ωB97M-V//r²SCAN+rVV10 run on F-covered amorphous Al₂O₃ (7.2 F atoms/nm²), reaction Al* + 3 F* + Ga(NMe2)3(g) → Al vacancy + AlF2(NMe2)(g) + GaF(NMe2)2(g) at a top Al atom (originally bonded to 2 O and 2 F), 1.11 nm² supercell (remark: r2SCAN+rVV10 missed its lab check on which materials etch; one patch of a glass that a learned potential made; the surface is metastable, as it has a lower form) finished: overall reaction energy per atom removed = 3.32 eV
HSE06-D3(BJ)//r²SCAN+rVV10 run on fivefold site on the (100) surface of ScF₃, reaction Sc* + 3 F* + 3 HCl(g) → Sc vacancy + ScCl3(g) + 3 HF(g) at a top Sc atom (originally bonded to 5 F), 1.62 nm² supercell (remark: r2SCAN+rVV10 missed its lab check on which materials etch; the vacancy's form may be peculiar to r2SCAN+rVV10) finished: overall reaction energy per atom removed = 6.06 eV
HSE06-D3(BJ)//r²SCAN+rVV10 run on a-GaF₃, reaction Ga* + 3 F* + 3 Al(CH3)3(g) → Ga vacancy + Ga(CH3)3(g) + 3 AlF(CH3)2(g) at a top Ga atom (originally bonded to 5 F), 1.39 nm² supercell (remark: r2SCAN+rVV10 missed its lab check on which materials etch; one site of one small amorphous model) finished: overall reaction energy per atom removed = -0.64 eV
ωB97M-V//r²SCAN+rVV10 run on (110) surface of ZnF₂, reaction Zn* + 2 F* + 2 HCl(g) → Zn vacancy + ZnCl2(g) + 2 HF(g) at a top Zn atom (originally bonded to 5 F), 1.65 nm² supercell (remark: r2SCAN+rVV10 missed its lab check on which materials etch) finished: overall reaction energy per atom removed = 2.50 eV
rev-vdW-DF2//r²SCAN+rVV10 run on HfF₄(100) plus one HfF₄ unit, reaction Hf* + 4 F* + 2 HCl(g) → HfF2Cl2(g) + 2 HF(g) at the added Hf atom (originally bonded to 6 F), 1.52 nm² supercell (remark: r2SCAN+rVV10 missed its lab check on which materials etch) finished: overall reaction energy per atom removed = 1.80 eV
ωB97M-V//r²SCAN+rVV10 run on chlorinated monoclinic HfO2(-111), with 9.2 Cl per nm², reaction Hf* + 4 Cl* + HCOOH(g) → Hf vacancy + HfCl3(HCOO)(g) + HCl(g) at a top Hf atom (originally bonded to 4 O and 3 Cl), 1.31 nm² cell (remark: r2SCAN+rVV10 missed its lab check on which materials etch; includes the strain of a crowded layer; may include a rearrangement of the surface) finished: overall reaction energy per atom removed = 1.84 eV
rev-vdW-DF2//r²SCAN+rVV10 run on bulk solid phase of CoCl₂ [R-3m], etch reaction CoCl2(s) + 2 NMe3(g) → CoCl2(NMe3)2(g) (remark: only r2SCAN+rVV10 has a lab check's verdict) finished: overall reaction energy per atom removed = -0.51 eV
RPBE//r²SCAN+rVV10 run on fluorine-passivated β-Ga₂O₃(010) with 11.6 fluorine atoms per nm², reaction Ga* + 3 F* + 2 SiBr4(g) → Ga vacancy + GaFBr2(g) + 2 SiFBr3(g) at a top Ga atom (originally bonded to 3 F and 2 O), 1.37 nm² supercell (remark: r2SCAN+rVV10 missed its lab check on which materials etch; the surface is metastable, as it has a lower form) finished: overall reaction energy per atom removed = 0.24 eV
r²SCAN+rVV10 run on bulk solid phase of LaF₃ [P-3c1], etch reaction LaF3(s) + 3 H(Me2amd)(g) → La(Me2amd)3(g) + 3 HF(g) (Me2amd = N,N'-dimethylacetamidinate) finished: overall reaction energy per atom removed = 6.36 eV
r²SCAN+rVV10 run on β-ZrF₄ (1̄11) facet, reaction Zr* + 4 F* + 2 Al(CH3)3(g) → Zr vacancy + ZrF2(CH3)2(g) + 2 AlF(CH3)2(g) at a top Zr atom (originally bonded to 6 F), 1.80 nm² supercell (remark: this method missed its lab check on which materials etch) finished: overall reaction energy per atom removed = 3.28 eV
ωB97M-V//r²SCAN+rVV10 run on α-AlF₃(011̄2) carrying one AlF₃ adspecies, reaction Al* + 3 F* + SiBr4(g) → AlF2Br(g) + SiFBr3(g) at the added Al atom (originally bonded to 5 F), 1.92 nm² supercell (remark: r2SCAN+rVV10 missed its lab check on which materials etch) finished: overall reaction energy per atom removed = 2.99 eV
r²SCAN+rVV10 run on bulk solid phase of NiCl₂ [R-3m], etch reaction NiCl2(s) + HNMe2(g) → NiCl(NMe2)(g) + HCl(g) finished: overall reaction energy per atom removed = 3.28 eV
r²SCAN+rVV10 run on fluorinated bixbyite In2O3(111), with 3.4 F per nm², reaction In* + 3 F* + 3 HBr(g) → In vacancy + InBr3(g) + 3 HF(g) at a top In atom (originally bonded to 3 O and 3 F), 1.78 nm² cell (remark: this method missed its lab check on which materials etch) finished: overall reaction energy per atom removed = 4.15 eV
RPBE//r²SCAN+rVV10 run on (100) surface of HfF₄, reaction Hf* + 4 F* + 2 PEt3(g) → Hf vacancy + HfF4(PEt3)2(g) at a top Hf atom (originally bonded to 6 F), 1.52 nm² supercell (remark: not checked against measurements) finished: overall reaction energy per atom removed = 0.12 eV
HSE06-D3(BJ)//r²SCAN+rVV10 run on fluorinated ZnO(101̄0) in the wurtzite structure, 11.9×10¹⁴ F/cm², reaction Zn* + 2 F* + Hdmae(g) → Zn vacancy + ZnF(dmae)(g) + HF(g) (dmae = 2-dimethylaminoethoxide) at a top Zn atom (originally bonded to 4 F and 1 O), 1.34 nm² supercell (remark: r2SCAN+rVV10 missed its lab check on which materials etch; the surface is metastable, as it has a lower form) finished: overall reaction energy per atom removed = 2.29 eV
rev-vdW-DF2//r²SCAN+rVV10 run on (110) surface of CuCl, reaction Cu* + Cl* + CH3COOH(g) → Cu vacancy + Cu(CH3COO)(g) + HCl(g) at a top Cu atom (originally bonded to 3 Cl), 1.60 nm² supercell (remark: r2SCAN+rVV10 missed its lab check on which materials etch; the whole slab distorted, so it may not be the real surface) finished: overall reaction energy per atom removed = 3.42 eV
ωB97M-V//r²SCAN+rVV10 run on YF3(010), reaction Y* + 3 F* + 3 Hacac(g) → Y vacancy + Y(acac)3(g) + 3 HF(g) at a top Y atom (originally bonded to 8 F), 1.66 nm² cell (remark: r2SCAN+rVV10 missed its lab check on which materials etch) finished: overall reaction energy per atom removed = 5.03 eV
RPBE//r²SCAN+rVV10 run on bulk solid phase of HfO₂ [P21/c], etch reaction HfO2(s) + 4 CH3OH(g) → Hf(OCH3)4(g) + 2 H2O(g) (remark: only r2SCAN+rVV10 has a lab check's verdict) finished: overall reaction energy per atom removed = 0.69 eV